First-principles data

Within r²SCAN, Sr3Ca3GeO8 (C2/m, No. 12) is found to have a cell volume per atom of 15 Å³/atom.